Formula & Symmetry & Case & experiment & Method & Result \\
\hline
ZnO & F-43m & - & ZnO (P63mc): cohesive energy = 173.8 kcal/mol; ZnO (zincite, P63mc): density = 5.61 g/cm³ & r2SCAN & density ρ 5.73 g/cm³; cohesive energy of the solid 3.78 eV/atom \\
BCoH4Pd14Tl5 & P4/m & double counting: fixed, bands: r2scan, kelvin: 600 & - & r2SCAN+DMFT at 600 K with a fixed double counting & DMFT magnetic-ion character of the band-edge states (lesser of the two edge values, 0 if there is no gap or a broad band defines it) 0.00 % \\
Be2Cu2O5 & Pm & - & - & r2SCAN & volume per atom 10.5 Å³/atom \\
Cr2O4Zr & I41/a & - & - & r2SCAN & total magnetic moment per atom 0.00 μB per atom \\
La2O6TbTi & P-62m & - & - & r2SCAN+U & ΔH_f -3.66 eV/atom \\
Mo8O21 & C2 & - & - & r2SCAN+U & ΔH_f -1.88 eV/atom \\
Ge2Sn & C2/m & - & - & r2SCAN & volume per atom 26.7 Å³/atom \\
LiGeBO3 & Cc & - & - & r2SCAN & shear modulus 27 GPa; modulus of elasticity 67 GPa \\
BCo2Fe & Pnma & - & - & revTPSS & calculated bandgap energy 0.00 eV \\
Br2I2Ir & I4122 & - & - & r2SCAN+rVV10 & ΔH_f -0.21 eV/atom \\
AgCsI2 & I4/mcm & - & - & derived from r2SCAN and from the RPA on the volume (on r2SCAN's orbitals) & relative shrinkage in the random-phase approximation (RPA) 4.7 % \\
Ga2O6SiZn & P4/nmm & - & - & r2SCAN & calculated bandgap energy 3.51 eV \\